In-Ga-Zn oxide (amorphous, 3:1:1 metal atomic ratio), 12 O atoms (those within 4 Å of the defect) at an O vacancy (charge +2; the missing O was bonded to 3 In and 1 Zn; nearest metals In at 2.2 Å, In at 2.4 Å, Zn at 2.7 Å, In at 2.7 Å and Zn at 2.9 Å); r²SCAN (remark: not checked against measurements; a learned potential made the glass; without the cell's charged background, about 0.2 eV higher per unit of positive charge); mean initial-state O 1s binding-energy shift (relative to the same atoms without the defect) 0.22 eV
In-Ga-Zn oxide (amorphous, 1:2:1 metal atomic ratio), 13 O atoms (those within 4 Å of the defect) at an O vacancy holding one H (charge -1; as H on metal; the missing O was bonded to 1 In and 2 Zn; nearest metals Zn at 1.7 Å, Zn at 1.9 Å, In at 2.3 Å, Ga at 3.3 Å and Ga at 3.7 Å); r²SCAN (remark: not checked against measurements; a learned potential made the glass; metals trap two of the electrons, and in HSE06 such forms are almost never as stable as charge +1; without the cell's charged background, about 0.2 eV higher per unit of positive charge); mean initial-state O 1s binding-energy shift (relative to the same atoms without the defect) 0.11 eV
a-GaZnO (Ga:Zn = 2:1), 12 O atoms (those within 4 Å of the defect) at an O vacancy (charge 0; the missing O was bonded to 2 Ga and 2 Zn; nearest metals Zn at 1.6 Å, Zn at 1.6 Å, Ga at 1.9 Å, Ga at 2.5 Å and Ga at 3.5 Å); r²SCAN (remark: not checked against measurements; a learned potential made the glass); mean initial-state O 1s binding-energy shift (relative to the same atoms without the defect) 0.03 eV
a-GaZnO (Ga:Zn = 1:1), 10 O atoms (those within 4 Å of the defect) at interstitial H (charge -1; as H on metal; nearest metals Zn at 1.7 Å, Zn at 1.7 Å, Zn at 2.8 Å, Zn at 3.1 Å and Ga at 3.2 Å); r²SCAN (remark: not checked against measurements; a learned potential made the glass; usually not the lowest form at this charge; without the cell's charged background, about 0.2 eV higher per unit of positive charge); mean initial-state O 1s binding-energy shift (relative to the same atoms without the defect) -0.24 eV
a-InZnO (In:Zn = 5:1), 13 O atoms (those within 4 Å of the defect) at an O vacancy (charge 0; the missing O was bonded to 3 In; nearest metals In at 1.8 Å, In at 1.9 Å, In at 2.2 Å, Zn at 3.4 Å and Zn at 3.5 Å); r²SCAN (remark: not checked against measurements; a learned potential made the glass; it may ionize in a larger cell; includes a lasting rearrangement of the glass); mean initial-state O 1s binding-energy shift (relative to the same atoms without the defect) 0.04 eV
a-InGaO (In:Ga = 1:5), 15 O atoms (those within 4 Å of the defect) at an O vacancy holding two H (charge 0; as two H on metals; the missing O was bonded to 3 Ga; nearest metals Ga at 1.9 Å, Ga at 2.0 Å, Ga at 2.1 Å, Ga at 3.7 Å and Ga at 3.9 Å); r²SCAN (remark: not checked against measurements; a learned potential made the glass); mean initial-state O 1s binding-energy shift (relative to the same atoms without the defect) 0.05 eV
amorphous In-Ga oxide (In:Ga = 1:2), 22 non-hydroxyl O atoms (those within 4 Å of the defect) at an O vacancy holding two H (charge +2; as one H on metal and a hydroxyl; the missing O was bonded to 2 In and 1 Ga; nearest metals Ga at 1.9 Å, In at 2.3 Å, In at 2.4 Å, In at 3.4 Å and Ga at 3.5 Å); r²SCAN (remark: not checked against measurements; a learned potential made the glass; includes a lasting rearrangement of the glass; without the cell's charged background, about 0.2 eV higher per unit of positive charge); mean initial-state O 1s binding-energy shift (relative to the same atoms without the defect) 0.07 eV